Computed values

Crystal & Space group & Theory & Mean atomic volume [Å³/atom] \\
\hline
orthorhombic CuAsO$_4$ & Cmcm & r²SCAN & 11 \\